DFT results

Within DFT (PBEsol), CrSe2 (chromium diselenide) (space group Pa-3) is found to have an electronic density of states near the Fermi level (within about 0.4 eV) of 0.441 states/eV per atom, a spin polarisation in the vicinity of the Fermi level of -24.37 % and a maximum atom-resolved spin moment of 2.357 Bohr magnetons.
AgAlCdMnO4 (space group I-4) was studied in rSCAN, where its electronic density of states near the Fermi level (within about 0.4 eV) equals 0.285 states/eV per atom, its spin polarisation in the vicinity of the Fermi level equals 98.30 % and its maximum atom-resolved spin moment equals 4.432 Bohr magnetons.
HfPdSb3Ta (space group I2_12_12_1) was studied in vdW-DF2, where its electronic density of states near the Fermi level (within about 0.4 eV) equals 0.607 states/eV per atom.
BaZn2 (space group P6/mmm) was studied in r²SCAN+SOC, where its electronic density of states near the Fermi level (within about 0.4 eV) equals 0.788 states/eV per atom.
Within DFT (PBEsol), Al2BaCd3Si2SrZn (space group P1) is found to have an electronic density of states near the Fermi level (within about 0.4 eV) of 0.274 states/eV per atom, a shear modulus (VRH average) of 40.88 GPa, a Hill-averaged Young's modulus of 99.41 GPa, a max. Γ phonon freq. (computed cell) of 363.8 1/cm, an excess enthalpy over a mechanical mixture of C2 Sr2ZnCd3Al2Si2 and C2 Ba2ZnCd3Al2Si2 of 3.304 meV per atom and a polycrystalline Poisson's ratio ν (Hill average) of 0.216.
Within AM05, IrLa (space group C2/m) is found to have an electronic density of states near the Fermi level (within about 0.4 eV) of 0.959 states/eV per atom.
SSc2Se (space group R3m) was studied in HISS, where its electronic density of states near the Fermi level (within about 0.4 eV) equals 0.196 states/eV per atom.
Within DFT (r2SCAN), HfRu4VN6 (space group P3m1) is found to have an electronic density of states near the Fermi level (within about 0.4 eV) of 0.476 states/eV per atom.
CuS (copper(II) sulphide) (space group P6_3mc) (under biaxial strain of +2.4% in the (0001) plane) was studied in OFR2, where its electronic density of states near the Fermi level (within about 0.4 eV) equals 0.830 states/eV per atom.
Within hybrid DFT (HSE06), Cu2Ni (space group Cmcm) is found to have an electronic density of states near the Fermi level (within about 0.4 eV) of 0.294 states/eV per atom and a max. Γ phonon freq. (computed cell) of 257.6 1/cm.
Within DFT (LDA), Sc6Ag4AlIn (space group I4/mmm) (on the lattice of Sc6Cu4AlIn) is found to have an electronic density of states near the Fermi level (within about 0.4 eV) of 0.859 states/eV per atom.
Al3Ga3Mo2Ni4 (space group I4/mmm) was studied in r²SCAN+rVV10, where its electronic density of states near the Fermi level (within about 0.4 eV) equals 0.456 states/eV per atom.
Within DFT (r2SCAN), Ge5P6Sn (space group Cm) (pressure: 1.5 GPa) is found to have an electronic density of states near the Fermi level (within about 0.4 eV) of 0.063 states/eV per atom.
Within WC, Co2Si (dicobalt silicide) (space group Fm-3m) is found to have an electronic density of states near the Fermi level (within about 0.4 eV) of 1.432 states/eV per atom.
MoNb3S8 (space group R3m) was studied in vdW-DF-cx, where its electronic density of states near the Fermi level (within about 0.4 eV) equals 0.671 states/eV per atom.
Within PBEsol+SOC, Ir3Mn (space group P2/m) is found to have an electronic density of states near the Fermi level (within about 0.4 eV) of 1.060 states/eV per atom, a maximum atom-resolved spin moment of 2.893 Bohr magnetons and a maximum absolute local orbital moment of 0.111 Bohr magnetons.
Nb3Ru2Ta3 (space group I4mm) was studied in DFT (LDA), where its electronic density of states near the Fermi level (within about 0.4 eV) equals 0.645 states/eV per atom and its excess enthalpy over a mechanical mixture of P4/mmm Ta3Ru and P4/mmm Nb3Ru equals 8.120 meV per atom.
Within r²SCAN+D3(BJ), Re2S7SeW2 (space group P3m1) is found to have an electronic density of states near the Fermi level (within about 0.4 eV) of 0.461 states/eV per atom.
Within hybrid DFT (HSE06), Fe2LaSi (space group C2/m) is found to have an electronic density of states near the Fermi level (within about 0.4 eV) of 0.538 states/eV per atom, a spin polarisation in the vicinity of the Fermi level of -45.11 % and a maximum atom-resolved spin moment of 2.779 Bohr magnetons.
Ge2MnRuY (space group F222) was studied in r²SCAN+rVV10, where its electronic density of states near the Fermi level (within about 0.4 eV) equals 0.377 states/eV per atom, its spin polarisation in the vicinity of the Fermi level equals 9.03 % and its maximum atom-resolved spin moment equals 3.347 Bohr magnetons.
Within DFT (PBEsol), CrPdNi4 (space group F-43m) (remark: not the ground state) is found to have an electronic density of states near the Fermi level (within about 0.4 eV) of 1.620 states/eV per atom, a spin polarisation in the vicinity of the Fermi level of 42.15 % and a maximum atom-resolved spin moment of 2.324 Bohr magnetons.
FeGaMnNi (space group Imm2) was studied in DFT (PBEsol), where its electronic density of states near the Fermi level (within about 0.4 eV) equals 0.741 states/eV per atom, its spin polarisation in the vicinity of the Fermi level equals 55.05 %, its max. Γ phonon freq. (computed cell) equals 287.0 1/cm and its maximum atom-resolved spin moment equals 2.722 Bohr magnetons.
Hf3Sb2Zr (space group C2/m) was studied in optPBE-vdW, where its electronic density of states near the Fermi level (within about 0.4 eV) equals 0.680 states/eV per atom and its excess enthalpy over a mechanical mixture of I4/mmm Zr2Sb and I4/mmm Hf2Sb equals 12.38 meV per atom.
Within HSE03, AlC2Ti2V (space group P3m1) (using the Ti2NbAlC2 cell parameters) is found to have an electronic density of states near the Fermi level (within about 0.4 eV) of 0.310 states/eV per atom.